formula	symmetry	functional	remark	result
InPbI₂Br	Cm, #8	DFT-r2SCAN	without LO-TO splitting	top optical phonon 133 cm-1
CdNbAu₂	P4/mmm, #123	SevenNet-0 (machine-learned potential)	-	volume 18.7 Å³/atom